First-principles data

## a-Si3N4 with 4.3 NH2/nm² and 4.3 NH/nm², etch step (*N)2Si(OH)2 + H2O(g) + H2O(g) → (*N)Si(OH)3 + *NH + H2O(g) (H2O breaking the Si-N back bond, with a second H2O as the proton's relay; once the site has reacted with 1 H2O), site: Si, initial bonds: O 1.63 Å, O 1.66 Å, N 1.75 Å, N 1.79 Å, bond broken: 1.75 Å, cell area: 1.16 nm²
rev-vdW-DF2//r²SCAN+rVV10 results
remark: r2SCAN+rVV10 missed its lab check on barriers; its edge-sharing tetrahedra may be unusually reactive; one patch of a glass that a learned potential made; one site of one small amorphous model; the surface is metastable, as it has a lower form
activation barrier (from the adsorbed state): 1.78 eV
transition-state energy (relative to the separated reactants): 0.60 eV
reverse barrier (from the adsorbed products): 0.39 eV

## Si(111) with a monolayer of hydrogen (one H bound to each top Si), reaction Si-H* + Zr(NMe2)4 → Si-Zr(NMe2)3* + HNMe2 (ligand exchange on a hydrogen-ended surface), simulation box cross-sectional area: 1.15 nm2
HSE06-D3(BJ)//r²SCAN+rVV10 results
remark: not checked against measurements; a lower path may exist
activation barrier (from the adsorbed state): 0.56 eV
transition-state energy (relative to the separated reactants): -0.23 eV
reverse barrier (from the adsorbed products): 0.59 eV
overall barrier (largest rise from any state to a later one, desorption included): 0.56 eV

## otherwise clean AlN(10-10) surface, reaction H2O(g) + H* → OH* + H2(g) (exchange with a surface group; the molecule's H atom bonds to the surface group's H atom, and the rest of the molecule stays on the surface) at a surface Al atom, slab model with a 1.23 nm² lateral cell
ωB97M-V//r²SCAN+rVV10 results
remark: not checked against measurements
activation barrier (from the adsorbed state): 0.58 eV
transition-state energy (relative to the separated reactants): -0.94 eV
reverse barrier (from the adsorbed products): 0.45 eV

## low quartz SiO2(10-10) with 7.6 vicinal silanols per square nanometre, etch step (*O)3SiF + HF(g) + NH3(g) → (*O)2SiF2 + *OH + NH3(g) (HF breaking the Si-O back bond, with NH3 as the proton's relay), simulation box with 1.31 nm² in-plane area
HSE06-D3(BJ)//r²SCAN+rVV10 with a CCSD(T) cluster correction results
remark: r2SCAN+rVV10 missed its lab check on barriers; a higher saddle may lie on the way; a proton is already shared or passed in the adsorbed state; the reference surface relaxed to a lower form
activation barrier (from the adsorbed state): 1.88 eV

## H-terminated Si0.5Ge0.5(100)-(2×1) with one H per dimer atom, etch step (*GeH)(*Si)2SiH + Cl2(g) → (*Si)2SiHCl + *GeHCl (Cl2 breaking the Si-Ge dimer bond), silicon atom with starting bonds of 1.49 Å to hydrogen, 2.35 and 2.36 Å to silicon and 2.46 Å to germanium, losing the 2.46 Å bond, 1.22 nm² simulation cell
HSE06-D3(BJ)//r²SCAN+rVV10 with a ωB97M-V cluster correction results
remark: r2SCAN+rVV10 missed its lab check on barriers; a lower path may exist; for an etchant aimed at that atom, though a free one may go elsewhere; one random arrangement of the alloy
activation barrier (from the adsorbed state): 0.87 eV
transition-state energy (relative to the separated reactants): 0.69 eV
overall barrier (largest rise from any state to a later one): 0.87 eV

## α-Al2O3(0001) bearing 15.3 bridging OH per nm² (hydroxylated), reaction O-Zr(NMe2)3* + H2O → O-Zr(NMe2)2(OH)* + HNMe2 (co-reactant's ligand exchange; following O-H* + Zr(NMe2)4 → O-Zr(NMe2)3* + HNMe2; the grafted Zr is bonded to one O and two OH of the surface), simulation box cross-sectional area: 1.37 nm2
HSE06-D3(BJ)//r²SCAN+rVV10 results
remark: r2SCAN+rVV10 missed its lab check on barriers; a lower path may exist
activation barrier (from an intermediate): 0.61 eV
transition-state energy (relative to the separated reactants): -0.34 eV
reverse barrier (from an intermediate): 0.63 eV
overall barrier (largest rise from any state to a later one, desorption included): 0.61 eV

## H-terminated GaN(0001) apart from the reaction site, reaction SiH2Cl2(g) + NH2* → NH(SiH2Cl)* + HCl(g) (exchange with a surface group; the molecule's Si atom gives one of its own H atoms to the leaving group, and takes the surface's) at a surface Ga atom, H adatoms at 0.75 per surface atom, one of them on an adjacent Ga, 1.05 nm² cell
RPBE//r²SCAN+rVV10 results
remark: not checked against measurements; a barrierless path may exist; a higher saddle may lie on the way; other bonds change too; the products lie above the transition state; the saddle covers only a later part of the step; the surface rearranged as it relaxed
activation barrier (from the start of the path): 1.40 eV
transition-state energy (relative to the separated reactants): 0.44 eV

## bare bixbyite In2O3(111), ligand transfer O* + TaF5 → O-TaF4* + F*, which hands F to a top In atom (originally bonded to 5 O), 1.78 nm² cell
rev-vdW-DF2//r²SCAN+rVV10 results
remark: not checked against measurements; a higher saddle may lie on the way; the barrier may be largely the molecule's release from another site; the ligand ends on another atom
activation barrier (from the adsorbed state): 0.93 eV
transition-state energy (relative to the separated reactants): -1.29 eV
reverse barrier: 0.28 eV
overall barrier (largest rise from any state to a later one): 0.93 eV